DFT results

F on N's site with added H near the interface of Si3N4 on the polar faces of GaN, 3.2 Å deep in GaN, interface 1, Ga-face (0001) GaN/Si<sub>3</sub>N<sub>4</sub> by HISS (remark: one site in one model; shallow levels aren't counted; its depth differs with its charge) -> thermodynamically stable charge state for E<sub>F</sub> at the GaN valence band maximum 3 e, stable charge state at the CBM of GaN 1 e